First-principles data

ordered Ta0.75Nb0.25Se2, 2D sheet by rSCAN -> electron work function 5.64 eV
Ga3As2Sb(010) (Imm2), 18.5 Å film by PBEsol+D3(BJ) (remark: doubtful: it includes the strain energy of another functional's geometry) -> surface energy 0.99 J m-2
IrRhAl4 (I4/mmm), Zn on the Rh site (ZnRh), 1 in 4 by PBE -> a-axis length 6.106 Å, lattice parameter c 5.533 Å, average of the 10 shortest interatomic distances from the doping site 2.660 Å, per-atom volume change ΔV/V_0 -0.015 %
Sb3N5 (Cmcm) by SevenNet-l3i5 (machine-learned potential) -> ΔE_f 0.62 eV/atom
PtAuZn2Ge2 (R3m), Si substituting for Ge (next to 1 Au, 3 Pt and 6 Zn), 1 in 8 by PBE -> density of states within about 0.4 eV of the Fermi energy 0.372 states/eV per atom
ordered In0.75Ga0.25P0.25Sb0.75 (Pmm2), neutral vacant Sb site (VSb) (site 2 of 3), 32-atom cell by PBE -> average nearest-neighbor outward relaxation at the defect site -0.188 Å, maximum atomic displacement in the host lattice 0.716 Å
RbNa2BO3 (Pmmn) by PBE -> highest Gamma-point phonon wavenumber of the calculated cell 1195 cm-1
PdNiSi2(010) (Pmn21), 10.7 Å film by vdW-DF2 -> density of states within about 0.2 eV of the Fermi energy 0.340 states/eV per atom
ordered Cd0.75Hg0.25S0.25Se0.75 (R3m) by PET-OMat-S+D3(BJ) (machine-learned potential) -> ΔE_f -0.47 eV/atom
MnHgSSe (P3m1) by PBE -> net magnetization 1.25 μB/atom
CdBr2, Au substituting for Cd in a sheet, 1 in 12 by HSE06 -> electron affinity χ 5.54 eV
HfZrCO(11-20) (R3m), 4.9 Å film by r2SCAN (remark: doubtful: it includes the strain energy of another functional's geometry) -> surface energy 2.80 J m-2
NbMoSe4 (Cm), 2D sheet, 1 layer by r2SCAN+rVV10 (remark: doubtful: it includes the strain energy of another functional's geometry) -> ΔE_f -0.77 eV/atom
ZrVNi4(100) (C2/m), 3.9 Å film by PET-OMat-S (machine-learned potential) -> surface energy 2.19 J m-2
ordered Sn0.5Ge0.25Si0.25 (P3m1), neutral H interstitial defect (H(i)), under -0.75% of biaxial strain in the (0001) plane, 36-atom cell, from the pure elements by PBEsol (remark: doubtful: it includes the strain energy of another functional's geometry) -> E_f 0.91 eV
Al2Cu(10-10) (P-3m1), 7.5 Å film by PBEsol -> density of states within about 0.2 eV of the Fermi energy 0.336 states/eV per atom
Sr3As4(010) (Fdd2), 4.4 Å film by PBEsol -> calculated E_gap 1.06 eV
LiCrF4 (P2/m) by PBE+U -> maximum site-projected spin moment 2.950 μB
ScInAl2O6 (R3), neutral vacant In site (VIn), 40-atom cell, from the pure elements by PBE (remark: doubtful: it includes the strain energy of another functional's geometry) -> E_f 6.83 eV
In5GaAs6 (Cm) by r2SCAN (remark: doubtful: it includes the strain energy of another functional's geometry) -> ΔE_f -0.39 eV/atom
PtAu (P4/mmm) by PBE -> mean atomic volume 16.8 Å³ per atom
Zn6SSe5 (Cm) by PBE -> mean atomic volume 23.0 Å³ per atom
ordered Ga0.5Al0.5N, (11-20) surface slab, about 8 Å thick, with Sc for the outermost Ga by PBE -> electron affinity χ 2.10 eV
ordered In0.5Ga0.25Al0.25N(11-20) (P3m1), 6.7 Å film by HSE06@PBE -> electron affinity χ 4.42 eV